Formula  Symmetry  System  Theory  Result
Ni2SnSe3  P-3m1, no. 164  -  LDA  shear modulus 32 GPa; Young's modulus 84 GPa
Sr7Cu8SnO16  C2  -  r²SCAN+U  density 5.92 g/cm³; energy above competing phases 89 meV/atom; states at Fermi level 0.12 per eV per atom
spinel MgRh2O4  Fd-3m, no. 227  (311) face  r²SCAN  surface energy 1.94 J/m²
Zr3SiC  Cmcm, no. 63  -  r²SCAN  magnetic moment 0.00 μB per atom